Computed values

According to HISS, a near-interface Si dangling bond (three Si–C back bonds) in Al2O3/4H-SiC(0001) after Cl addition (4H-SiC(0001) Si-face/Al2O3, interface no. 1, 0.9 Å on the semiconductor side) (remark: one site in one model; shallow levels aren't counted; a lower structure may be missing) has a lowest-energy charge state throughout the 4H-SiC gap of 0.00 e.